Within r²SCAN, the hafnium zirconium carbide HfZr3C2 (space group P-3m1, #164) is found to have a position of the highest-frequency peak in the zirconium NQR spectrum of 1.77 MHz.